Computed values

With r2SCAN+SOC, we obtain for the (10-10) surface of CaLa2Ag6 (space group P6/mmm) (21.4 Å film) (remark: doubtful: it includes the strain energy of another functional's geometry) a surface energy per unit area of 0.99 J/m^2.
Calculations on the CaYPd4Al2(11-20) surface (space group P-6m2) (t_film = 10.8 Å) with mBEEF (remark: doubtful: it includes the strain energy of another functional's geometry) yield a surface energy per unit area of 1.24 J/m^2.
Calculations on the NiZrGeAs(1 0 0) surface (space group P4/nmm) (t_film = 7.4 Å) with PBEsol yield a surface energy per unit area of 1.71 J/m^2.
Calculations on the BaIrPtGa2(1 0 0) surface (space group P4/nmm) (t_film = 10.9 Å) with PET-OMat-S (machine-learned potential) yield a surface energy per unit area of 0.86 J/m^2.
Calculations on the Sr3Ga4(0 1 0) surface (space group Immm) (t_film = 11.8 Å) with r2SCAN yield a surface energy per unit area of 0.86 J/m^2.
Calculations on the Cs2PdS2(0 1 0) surface (space group Immm) (t_film = 14.7 Å) with r2SCAN+SOC yield a surface energy per unit area of 0.48 J/m^2.
With vdW-DF-cx, we obtain for the tetragonal LiYF4(0 0 1) surface (t_film = 8.0 Å) (remark: doubtful: it includes the strain energy of another functional's geometry) a surface energy per unit area of 0.85 J/m^2.
Calculations on the MgHf2C(11-20) surface (space group R3m) (t_film = 9.8 Å) with PBEsol yield a surface energy per unit area of 2.10 J/m^2.
Calculations on the Zr8Sn(1 1 0) surface (space group I4/mmm) (t_film = 20.4 Å) with HSE06 (remark: doubtful: it includes the strain energy of another functional's geometry) yield a surface energy per unit area of 1.81 J/m^2.
With PET-OMat-S (machine-learned potential), we obtain for the (10-11) surface of W6Fe7 (space group R-3m) (12.0 Å film) a surface energy per unit area of 3.26 J/m^2.
With HSE06, we obtain for the Nb2Te3(0 1 0) surface (space group C2/m) (t_film = 3.6 Å) (remark: doubtful: it includes the strain energy of another functional's geometry) a surface energy per unit area of 0.63 J/m^2.
Calculations on the Y2LuScO6(0 0 1) surface (space group P2_1/c) (t_film = 8.6 Å) with HSE03 (remark: doubtful: it includes the strain energy of another functional's geometry) yield a surface energy per unit area of 1.31 J/m^2.
With HSE06, we obtain for the In2HfCl2Br4(0 0 1) surface (space group C2/m) (t_film = 6.0 Å) a surface energy per unit area of 0.03 J/m^2.
Calculations on the Sc5SiSe4(1 0 0) surface (space group I4/m) (t_film = 8.6 Å) with PET-OMAD-S (machine-learned potential) yield a surface energy per unit area of 1.00 J/m^2.
With PET-OMat-S (machine-learned potential), we obtain for the Mn2Fe3Al4(10-10) surface (space group P-3m1) (t_film = 7.1 Å) a surface energy per unit area of 1.87 J/m^2.
Calculations on the IrPt2(10-10) surface (space group P-3m1) (t_film = 21.5 Å) with LDA (remark: doubtful: it includes the strain energy of another functional's geometry) yield a surface energy per unit area of 2.50 J/m^2.
With r2SCAN, we obtain for the Mn4Co3Ni(1 1 0) surface (space group P4/mmm) (t_film = 10.0 Å) a surface energy per unit area of 2.37 J/m^2.
With PBEsol, we obtain for the (11-20) surface of RuRh2 (space group P-3m1) (5.3 Å film) a surface energy per unit area of 3.07 J/m^2.
Calculations on the Ba4Sr4Ca5(1 0 0) surface (space group I4/m) (t_film = 7.4 Å) with r2SCAN yield a surface energy per unit area of 0.37 J/m^2.
Calculations on the (001) surface of Ru5AuGa6 (space group Immm) (6.4 Å film) with TM (remark: doubtful: it includes the strain energy of another functional's geometry) yield a surface energy per unit area of 2.24 J/m^2.
Calculations on the MoPd2(1 0 0) surface (space group Cmcm) (t_film = 8.2 Å) with HSE06 (remark: doubtful: it includes the strain energy of another functional's geometry) yield a surface energy per unit area of 2.34 J/m^2.
With PBEsol, we obtain for the Ag2ClBr(1 1 0) surface (space group I-42d) (t_film = 10.6 Å) a surface energy per unit area of 0.06 J/m^2.
Calculations on the (001) surface of BaNiSb (space group P213) (13.6 Å film) with PBEsol yield a surface energy per unit area of 0.70 J/m^2.
Calculations on the (110) surface of TaNbW2 (space group P4/mmm) (4.5 Å film) with PET-OMAD-S (machine-learned potential) yield a surface energy per unit area of 2.89 J/m^2.
Calculations on the Au2Cu2Sn(1 0 0) surface (space group P4/mbm) (t_film = 6.9 Å) with SG4 (remark: doubtful: it includes the strain energy of another functional's geometry) yield a surface energy per unit area of 1.05 J/m^2.
Calculations on the (010) surface of LaYIrGa (space group Amm2) (6.2 Å film) with BEEF-vdW (remark: doubtful: it includes the strain energy of another functional's geometry) yield a surface energy per unit area of 1.03 J/m^2.
Calculations on the YBiV2O8(1 0 0) surface (space group I-4m2) (t_film = 7.2 Å) with LDA (remark: doubtful: it includes the strain energy of another functional's geometry) yield a surface energy per unit area of 0.56 J/m^2.
With HSE06, we obtain for the Ca2Pd2In3(1 0 0) surface (space group C2/m) (t_film = 9.5 Å) (remark: doubtful: it includes the strain energy of another functional's geometry) a surface energy per unit area of 0.82 J/m^2.
Calculations on the CsCdAs(1 0 0) surface (space group P4/nmm) (t_film = 13.8 Å) with HISS (remark: doubtful: it includes the strain energy of another functional's geometry) yield a surface energy per unit area of 0.37 J/m^2.
With PBEsol, we obtain for the Pb4SnSe5(1 1 0) surface (space group C2/m) (t_film = 8.1 Å) a surface energy per unit area of 0.44 J/m^2.
With r2SCAN+rVV10, we obtain for the YNi4Sn6(0 0 1) surface (space group I-42m) (t_film = 4.6 Å) a surface energy per unit area of 1.11 J/m^2.
Calculations on the (010) surface of Ca3Ga2Ge2 (space group Immm) (11.1 Å film) with r2SCAN yield a surface energy per unit area of 1.07 J/m^2.